Calculated properties

With r2SCAN, we obtain for InTi$_4$N$_3$ (space group P6$_3$/mmc, #194) a degree of elongation of the equilibrium particle shape of 1.02, a particle flatness (Wulff model) of 1, a dominant facet family's share of the equilibrium crystal shape (ECS) area of 25 %, an average surface energy γ$_{avg}$ of the Wulff particle of 1.91 J m⁻², a formation energy ΔE$_f$ for a 5 nm crystallite of -1.412 eV per atom and a particle sphericity from the Wulff construction of 0.94.
With r2SCAN+rVV10, we obtain for B-type Y$_2$O$_3$ a degree of elongation of the equilibrium particle shape of 1.04, a particle flatness (Wulff model) of 1.23, a dominant facet family's share of the equilibrium crystal shape (ECS) area of 26 %, an average surface energy γ$_{avg}$ of the Wulff particle of 1.29 J m⁻², a formation energy ΔE$_f$ for a 5 nm crystallite of -3.752 eV per atom and a particle sphericity from the Wulff construction of 0.889. In the lab, it shows a mean surface energy of 2.78 J/m² (monoclinic, surface enthalpy).
Calculations on ScNbSi (space group P4/nmm) with r2SCAN yield a degree of elongation of the equilibrium particle shape of 1, a particle flatness (Wulff model) of 1.488, a dominant facet family's share of the equilibrium crystal shape (ECS) area of 34 %, an average surface energy γ$_{avg}$ of the Wulff particle of 1.66 J m⁻², a formation energy ΔE$_f$ for a 5 nm crystallite of -0.437 eV per atom and a particle sphericity from the Wulff construction of 0.90.
Calculations on ScHf3Si4 (space group Pm) with r2SCAN yield a degree of elongation of the equilibrium particle shape of 1.08, a particle flatness (Wulff model) of 1.08, a dominant facet family's share of the equilibrium crystal shape (ECS) area of 34 %, an average surface energy γ$_{avg}$ of the Wulff particle of 1.70 J m⁻², a formation energy ΔE$_f$ for a 5 nm crystallite of -0.610 eV per atom and a particle sphericity from the Wulff construction of 0.92.
With r2SCAN, we obtain for Zr$_3$Ge (space group P4$_2$/n, #86) a degree of elongation of the equilibrium particle shape of 1.01, a particle flatness (Wulff model) of 1, a dominant facet family's share of the equilibrium crystal shape (ECS) area of 20 %, an average surface energy γ$_{avg}$ of the Wulff particle of 1.827 J m⁻², a formation energy ΔE$_f$ for a 5 nm crystallite of -0.299 eV per atom and a particle sphericity from the Wulff construction of 0.97.
With r2SCAN+rVV10, we obtain for MgBe$_2$Te$_3$ (space group Cc, #9) a degree of elongation of the equilibrium particle shape of 1.05, a dominant facet family's share of the equilibrium crystal shape (ECS) area of 34 % and a particle sphericity from the Wulff construction of 0.904.
With r2SCAN+rVV10, we obtain for BaY$_2$F$_8$ (space group C2/m, #12) a degree of elongation of the equilibrium particle shape of 1.03, a particle flatness (Wulff model) of 1.05, a dominant facet family's share of the equilibrium crystal shape (ECS) area of 26 %, an average surface energy γ$_{avg}$ of the Wulff particle of 0.782 J m⁻², a formation energy ΔE$_f$ for a 5 nm crystallite of -4.396 eV per atom and a particle sphericity from the Wulff construction of 0.93.
With r2SCAN, we obtain for CaNb$_2$O$_6$ (space group C2/m, #12) a degree of elongation of the equilibrium particle shape of 1.07, a particle flatness (Wulff model) of 1.188, a dominant facet family's share of the equilibrium crystal shape (ECS) area of 31 %, an average surface energy γ$_{avg}$ of the Wulff particle of 0.81 J m⁻², a formation energy ΔE$_f$ for a 5 nm crystallite of -3.018 eV per atom and a particle sphericity from the Wulff construction of 0.90.
Calculations on rock salt HfN with r2SCAN yield a degree of elongation of the equilibrium particle shape of 1, a particle flatness (Wulff model) of 1, a dominant facet family's share of the equilibrium crystal shape (ECS) area of 67 %, an average surface energy γ$_{avg}$ of the Wulff particle of 1.776 J m⁻², a formation energy ΔE$_f$ for a 5 nm crystallite of -1.703 eV per atom and a particle sphericity from the Wulff construction of 0.87.
Calculations on WC-type HfS (space group P-6m2, #187) with r2SCAN yield a degree of elongation of the equilibrium particle shape of 1, a particle flatness (Wulff model) of 1.08, a dominant facet family's share of the equilibrium crystal shape (ECS) area of 34 %, an average surface energy γ$_{avg}$ of the Wulff particle of 1.77 J m⁻², a formation energy ΔE$_f$ for a 5 nm crystallite of -1.453 eV per atom and a particle sphericity from the Wulff construction of 0.96.
Calculations on CuGe$_2$As$_3$ (space group Cc, #9) with r2SCAN+rVV10 yield a degree of elongation of the equilibrium particle shape of 1.03, a particle flatness (Wulff model) of 1.022, an average surface energy γ$_{avg}$ of the Wulff particle of 0.87 J m⁻², a formation energy ΔE$_f$ for a 5 nm crystallite of 0.092 eV per atom and a particle sphericity from the Wulff construction of 0.96.
With r2SCAN+rVV10, we obtain for SrBi$_2$Se$_4$ (space group R-3m, #166) a degree of elongation of the equilibrium particle shape of 1, a particle flatness (Wulff model) of 3.312, a dominant facet family's share of the equilibrium crystal shape (ECS) area of 61 %, an average surface energy γ$_{avg}$ of the Wulff particle of 0.29 J m⁻², a formation energy ΔE$_f$ for a 5 nm crystallite of -0.875 eV per atom and a particle sphericity from the Wulff construction of 0.72.